monoclinic PdNiSi2 (P21/m, monoclinic), neutral Ni interstitial (Ni_i), relative to the pure elements, supercell of 32 atoms
functional: PBE
defect formation energy: 0.12 eV

cubic ordered Al0.75In0.25Sb (P-43m, cubic), neutral Al antisite on the Sb site (Al_Sb), relative to the pure elements, supercell of 32 atoms
functional: PET-OMat-S (machine-learned potential)
defect formation energy: 1.97 eV

orthorhombic PdSe2, neutral Se vacancy defect (Vac_Se), 24-atom supercell, Pd-rich conditions
functional: rVV10
defect formation energy: 0.76 eV

2H-Ag, neutral Ag interstitial (Ag_i), relative to the pure elements, supercell of 36 atoms
functional: r²SCAN+rVV10
remark: doubtful: it includes the strain energy of another functional's geometry
defect formation energy: 4.15 eV

tetragonal In2GaAlAs4 (P-42m, tetragonal), neutral Al antisite on the In site (Al_In), relative to the pure elements, supercell of 32 atoms
functional: PBE
defect formation energy: -0.49 eV

rhombohedral ScIn2AlO6 (R3, rhombohedral), neutral Sc antisite on the In site (Sc_In) (site 1 of 2), relative to the pure elements, supercell of 40 atoms
functional: MACE-MPA-0 (machine-learned potential)
defect formation energy: -4.88 eV

scheelite SrWO4, neutral W interstitial (W_i), relative to the pure elements, supercell of 24 atoms
functional: PBE
remark: doubtful: it includes the strain energy of another functional's geometry
defect formation energy: 5.13 eV

monoclinic Al2Se3 (Cc, monoclinic), neutral He interstitial (He_i), 30-atom supercell, Se-rich conditions
functional: r2SCAN
defect formation energy: 0.60 eV

hexagonal WVS4 (P-6m2, hexagonal), neutral vanadium antisite on the W site, relative to the pure elements, supercell of 24 atoms
functional: PBE+D3(BJ)
defect formation energy: -0.01 eV

tetragonal ordered PbS0.5Se0.5 (P4/mmm, tetragonal), neutral Se antisite on the Pb site (Se_Pb) (next to 4 S and 2 Se), relative to the pure elements, supercell of 32 atoms
functional: PBE
remark: doubtful: it includes the strain energy of another functional's geometry
defect formation energy: 2.73 eV

tetragonal AlP (I-4m2, tetragonal), neutral Al vacancy defect (Vac_Al), (001) biaxial strain ε = -2%, 32-atom cell, Al-rich limit
functional: PBEsol
defect formation energy: 4.91 eV

beta-Ge3N4 (P63/m), neutral N vacancy (site 1 of 2), 28-atom cell, N-rich
functional: PBEsol+D3(BJ)
remark: doubtful: it includes the strain energy of another functional's geometry
defect formation energy: 2.94 eV

tetragonal ordered Zr0.75Ti0.25N (P4/mmm, tetragonal), neutral Zr vacancy defect (Vac_Zr) (site 2 of 2), in-plane strain: +0.75% biaxial, plane: (001), cell size: 32 atoms, μi = μi(pure element)
functional: PBEsol
remark: doubtful: it includes the strain energy of another functional's geometry
defect formation energy: 3.94 eV

pyrite CuS2, neutral Cu vacancy defect (Vac_Cu), 24-atom supercell, S-rich conditions
functional: SevenNet-l3i5 (machine-learned potential)
defect formation energy: 0.61 eV

bct Sn (I4/mmm, tetragonal), neutral vacancy (Vac_Sn), relative to the pure elements, supercell of 32 atoms
functional: r2SCAN
remark: doubtful: it includes the strain energy of another functional's geometry
defect formation energy: -0.09 eV
measured: Sn (I41/amd): vacancy formation energy = 0.51 eV (single-vacancy assignment uncertain)

LiHS (Ama2), neutral Li interstitial, 48-atom cell, from the pure elements
functional: MACE-MPA-0+D3(BJ) (machine-learned potential)
remark: doubtful: it relaxed to a cell whose proportions differ from the given one's by over 8%
defect formation energy: -1.25 eV